Simulation summary

Q: What does MACE-MPA-0 (machine-learned potential) give for La4As3N [Pm-3m] (remark: doubtful: the cell and its end members may not have kept one structure)?
A: The energy of mixing from LaN and LaAs in the Fm-3m structure is 241.6 meV/atom.